TM run on orthorhombic SeTi (space group Pnma), +1.6% [001] uniaxial strain, lateral dimensions fixed finished: electronic DOS in a window of about ±0.2 eV centered on the Fermi energy = 0.569 states/eV per atom
PBEsol+SOC run on monoclinic CmS₂ (space group P2₁/m), under uniaxial strain of -1.6% in the [001] direction finished: total magnetic moment per atom = 0.0 Bohr magnetons per atom
r²SCAN run on tetragonal Ca₃O₅Si (space group I4/mcm) finished: calculated E_gap = 4.7 eV
r2SCAN+D3(BJ) run on NbMoSe4 (space group P-3m1), -0.75% uniaxial strain along [11-20] finished: electronic DOS in a window of about ±0.4 eV centered on the Fermi energy = 0.379 states/eV per atom, strain-induced change in total energy = 0.654 meV/atom, uniaxial stress σ (positive in tension) = -1.171 GPa
r²SCAN run on tetragonal BBiOV (space group P4/nmm) finished: D_calc = 7.657 g/cm^3, nearest-neighbor distance averaged over all atoms = 2.296 angstrom, unit-cell edge length a = 3.302 angstrom, cell length c = 11.41 angstrom, average distance from the Bi site to its 4 nearest neighbors = 2.940 angstrom
r2SCAN+D3(BJ) run on monoclinic MoS₃Ta₂Te₃ (space group Cm) finished: electronic DOS in a window of about ±0.2 eV centered on the Fermi energy = 0.244 states/eV per atom
DD-RSH-CAM run on cubic BiCa₂O₆Sc (space group Fm-3m) finished: calculated E_gap = 5.3 eV
PBEsol run on ZrHf2Zn3 (space group P4/mmm), on the lattice of ZrTi2Zn3 finished: nearest-neighbor distance averaged over all atoms = 2.732 angstrom, average distance from the Hf site to its 14 nearest neighbors = 2.915 angstrom
r²SCAN run on orthorhombic Mn₄NiPd (space group Amm2) finished: mean atomic volume = 11 Å³/atom
r²SCAN run on tetragonal Ir₂Si₂U (space group P4/nmm) (remark: not the ground state; doubtful: the cell isn't fully relaxed) finished: total magnetic moment per atom = 0.5 Bohr magnetons per atom
LDA run on MgSc2Ge2 (space group P4/mbm) finished: electronic DOS in a window of about ±0.2 eV centered on the Fermi energy = 0.351 states/eV per atom
PET-OMAD-S (machine-learned potential) run on In6AlAs7 (space group R3m) finished: arithmetic mean of the Voigt and Reuss shear moduli = 25.73 GPa, VRH-averaged elastic modulus E = 66.76 GPa, elastic tensor component C11 = 95.27 GPa, elastic tensor component C12 = 37.51 GPa, elastic tensor component C13 = 31.76 GPa, elastic tensor component C33 = 101.9 GPa